perovskite SrTiO3 with 1 Ba for Sr in 4 formula units, (001) film clamped to the lattice of SrRuO3, space group Pm, pseudocubic axes a ≤ b by PBEsol (remark: the same calculation in r2SCAN+rVV10 missed its lab check; for one orientation of the dopants; the cell is polar, so this may be a frozen ferroelectric's response; r2SCAN+rVV10 missed a lab check of how strain shifts anatase's soft mode; omits the quantum motion that keeps real SrTiO3 non-polar) -> soft-mode frequency (E ∥ a) 34 cm^-1, soft-mode wavenumber along b 34 cm^-1, soft-mode frequency ωs in the c direction 62 cm^-1, fraction of the a-axis ionic permittivity due to the soft mode 0.19, soft-mode fraction of the ionic dielectric constant along b 0.19, soft-mode fraction of the ionic dielectric tensor component ε_ion,cc 0.13
nitrided SiO₂ film on the Si(001) substrate, Si atom (bonded to 1 H at 1.51 Å, 1 O at 1.64 Å and 2 Si at 2.34 Å; bonded to the added H; 1.3 Å into the Si from the interface) at a regular Si-Si bond with added 2 H (charge 0; 1.3 Å into the Si from the interface) in a stack by HSE06 ΔSCF (remark: atoms' shifts narrowly missed their lab check; one small model of the interface; the frozen core made Si's shifts 12% too large in test molecules) -> BE(Si 2p) − mean BE(Si 2p inside defect-free Si) 1.24 eV
gaseous NiPr, name: isopropylnitrene by CCSD(T)//ωB97X-D3(BJ) (remark: not checked against measurements) -> VIE 10.30 eV, adiabatic ionization energy (AIE) including structural rearrangement of the cation 6.50 eV, anion VDE 0.35 eV
elementary step cyclo[CCH₂CH₂CHCH(O)CH₂CH₂CH]* + O* -> cyclo[CCCH₂CH₂CH(O)CHCH₂CH₂]* + OH* on the Ir(211) surface by RPBE//rev-vdW-DF2 -> E_act vs. separately adsorbed reactants 1.90 eV
first intermediate in the aqueous cleavage of the Ge-Si bond of Ge(SiH3)(OH)2-SiH3 (a cluster model of SiGe) by F⁻, 4 further explicit waters, etchant at 1 mol/L, associative path; at this point: adduct by ωB97M-V/SMD//B3LYP-D4 -> Wiberg bond order between the central Ge and the leaving Si 0.94, intrinsic atomic orbital partial charge on the central germanium atom 0.88 e, IAO charge q(Si) of the leaving atom 0.41 e, new-bond Ge–F Wiberg index 0.26
slab of GaN with Si₃N₄-covered polar faces, N atom (bonded to 3 Si at 1.72 to 1.75 Å; 3.2 Å from the defect's centre; 3.3 Å into the amorphous Si3N4 from the interface at the Ga face (0001) of GaN) at an N vacancy (charge +1; 3.7 Å into the amorphous Si3N4 from the interface at the Ga face (0001) of GaN) in a stack by PBEsol ΔSCF on HSE06 geometries (remark: atoms' shifts narrowly missed their lab check; one small model of the interface; includes a wider rearrangement of the stack; includes this model's interface dipole) -> EB(N 1s) − ⟨EB⟩(N 1s inside defect-free GaN) 0.09 eV, initial-state part of ΔEB(N 1s) w.r.t. the mean EB of interior sites in GaN with the defect absent -0.70 eV, ΔEB(N 1s), final-state component, referred to the average line inside the GaN in the defect-free structure 0.79 eV
gas-phase electron-impact dissociative ionization e + SnH₃I → SnH₂I⁺ + H + 2e by r²SCAN-D4//ωB97X-D3(BJ) (remark: not checked against measurements) -> thermochemical threshold at 0 K 10.60 eV
c-boron nitride, Ti_B, defect charge +1, concentration 1e20 cm⁻³, carrier-phonon scattering not included by PBEsol (partly with r²SCAN force constants) + T-matrix and Boltzmann transport (remark: the same calculation in r2SCAN missed its lab check on dopants that give free carriers; the defect's scattering is probably a little low; from a small supercell, whose images affect the defect strongly) -> κph at 300 K for a 20 nm phonon-boundary scattering length 56.5 W/(m K), κph at 300 K for a 100 nm phonon-boundary scattering length 132 W/(m K), κph at 300 K for a 1000 nm phonon-boundary scattering length 217 W/(m K)
H in-diffusion at Al-terminated Al₃Ta(110), 1.4 hydrogen atoms nm⁻², surface to subsurface (depth ≤ 2.15 Å), most stable site in each region, no quantum tunneling by rev-vdW-DF2 + harmonic transition-state theory (remark: not checked against measurements) -> common logarithm of the first-order rate constant (s⁻¹) at 200 °C 5.3, common logarithm of the first-order rate constant (s⁻¹) at 300 °C 6.7, common logarithm of the first-order rate constant (s⁻¹) at 400 °C 7.6
In5 cluster on freestanding monolayer MoS₂ with one in 16 top S atoms missing, lowest-energy isomer identified, without surface reaction by PBEsol (remark: the same calculation in r2SCAN+rVV10 missed its lab check) -> energy released per atom on forming the adsorbed cluster from free gas-phase atoms (positive if exothermic) 2.33 eV
CH₃N(CH)CHCN(CH₃)CH₃* → CH₃N(CH)CHCN(CH₂)CH₃* + H* on Co(0001) by harmonic transition-state theory on RPBE//rev-vdW-DF2 -> log10 k_fwd (s⁻¹) at 200 °C 3.9, log10 k_fwd (s⁻¹) at 300 °C 5.5, log10 k_fwd (s⁻¹) at 400 °C 6.6, common logarithm of the rate constant of the back reaction in s⁻¹ per site, at 300 °C and unit coverages 5.5
amorphous SiO₂ film surface with an areal OH density of 4.1/nm², (3-aminopropyl)triethoxysilane adsorbed, simulation cell cross-section 1.45 nm² by transition-state theory on r²SCAN+rVV10 (remark: not checked against measurements; one patch of a glass that a learned potential made; the slab has a lower form) -> Arrhenius parameter Ea of molecular desorption at 250 °C 1.65 eV, log10 of the prefactor of molecular desorption in s⁻¹ at 250 °C 21.6, common logarithm of k_des in s⁻¹ for the molecularly adsorbed species leaving intact at 150 °C 1.9, common logarithm of k_des in s⁻¹ for the molecularly adsorbed species leaving intact at 250 °C 5.7, common logarithm of k_des in s⁻¹ for the molecularly adsorbed species leaving intact at 350 °C 8.2, common logarithm of k_des in s⁻¹ for the molecularly adsorbed species leaving intact at 450 °C 10.0
gaseous SnMe(NMe2), name: (dimethylamido)(methyl)tin by ωB97M-V//ωB97X-D3(BJ) -> tin 5p content of the orbital vacated by vertical electron removal 40 %, tin 5s content of the orbital vacated by vertical electron removal 24 %, carbon 2p content of the orbital vacated by vertical electron removal 24 %, root-mean-square radius of the orbital emptied on vertical ionisation 1.9 Å
reactant complex (RC) of Al(CH₃)₃(g) + SiF(OH)(OSiH₃)₂(g) → Al(OSiF(OSiH₃)₂)(CH₃)₂(g) + CH₄(g), singlet; second reactant: a molecular model of a silanol beside a fluoride; surface modeled: silica by ωB97X-D3(BJ) -> interatomic distance R(Al-C) for the bond cleaved during the reaction 1.97 Å, Al-C MBO (bond broken on reaction) 1.04, interatomic distance R(H-O) for the bond cleaved during the reaction 0.97 Å, H-O MBO (bond broken on reaction) 0.89, d(Al–O) for the bond formed by the reaction 2.04 Å, Mayer bond order of the Al–O bond formed in the reaction 0.39
gas-phase dissociative electron attachment e⁻ + AlMe2(SiH3) → AlMe2 + SiH3⁻ by PBE0-D3(BJ)//ωB97X-D3(BJ) (remark: not checked against measurements) -> thermochemical threshold at 0 K 1.60 eV
B19 MoIr [Pmma] by PBEsol (remark: not checked against measurements) -> resistivity–mean free path product for transport along a, constant-λ approximation 6.23 ×10⁻¹⁶ Ω m², (ρ₀λ)_b, constant mean free path 6.08 ×10⁻¹⁶ Ω m², product of bulk resistivity and electron mean free path for current along c, with constant mean free path 8.26 ×10⁻¹⁶ Ω m², orientation-averaged ρ₀λ figure of merit in the constant-mean-free-path approximation 6.73 ×10⁻¹⁶ Ω m²